DFT results

When NiSi in contact with BAs (110) is calculated with r2SCAN with HSE06 band edges (remark: this method failed a lab check: a barrier's change between two contacts on one III–V crystal; this method failed a lab check: a barrier's change between two nitrides or other such compounds on Si or Ge), the n-SBH is 1.69 eV and the p-SBH is 0.07 eV. When YPb3 on F-terminated diamond(111) is calculated with r2SCAN, the interfacial energy per unit area (γ_int) is -5.40 J/m².